Calculated properties

A neutral Cu-on-Ir antisite in IrCu7 (Fm-3m) (32-atom cell) was studied in r²SCAN, where its density of states within about 0.4 eV of the Fermi level equals 0.406 states/eV per atom.
Within r²SCAN, the tetragonal RhPd2Cu5 (100) surface (I4/mmm) (9.5 Å film) is found to have a work function of 4.9 eV.
rhombohedral PtNi3 (R-3m) was studied in PBEsol (remark: doubtful: a label or description may not fit the structure that was computed), where its elastic constant C11 equals 403.4 GPa, its elastic constant C12 equals 169.1 GPa, its elastic constant C13 equals 142.6 GPa, its elastic constant C33 equals 428.3 GPa and its elastic constant C44 equals 90.53 GPa.
The neutral Th_{In} defect in hexagonal ThPtIn (P-62m) (27-atom cell) was studied in r²SCAN, where its density of states within about 0.4 eV of the Fermi level equals 0.522 states/eV per atom.
Within PBEsol+DMFT, the (001) surface of Ni2Cu (I41/amd) (10.5 Å film) is found to have a largest lasting moment of a d shell in the paramagnet of 0.666 μB, a largest instantaneous moment of a d shell of 1.023 μB and a mass enhancement of the quasiparticles of 2.975.
The neutral N_{i} defect in trigonal Cr2NbMoN4 (P3m1) (32-atom cell, from the pure elements) was studied in PBEsol, where its formation energy equals 2.2 eV.
Ru substituting for Rh in TaRhNiCu (I-4m2) (20% Ru) was studied in r²SCAN, where its lattice constant a equals 3.831 Å, its lattice constant c equals 7.236 Å, its mean distance from the doped site to its 12 nearest neighbours equals 2.657 Å and its change in volume per atom equals 0.166 %.
The neutral Vac_{Si} defect (4-fold site) in orthorhombic Si6C5Ge (C222) (48-atom cell) was studied in GW (G0W0 from HSE06) (remark: doubtful: the step to a band edge, which was taken from another method's bands, may not hold here), where its calculated widest gap near the Fermi level equals 0.732 eV and its calculated gap between filled and empty levels equals 0.732 eV.